freestanding (001)-oriented rutile TiO₂ (P42/mnm) film 10 cation layers thick, double-sided adsorption, 8 H₂O per side per (2×2) cell of 84 Å² by r²SCAN+rVV10 (remark: not checked against measurements) => tensile (+) or compressive (−) surface stress along the cell's 9.17 Å axis -1.27 N/m, tension-positive surface stress at right angles to the cell's 9.17 Å side -1.49 N/m, surface shear stress magnitude along the 9.17 Å cell vector 0.03 N/m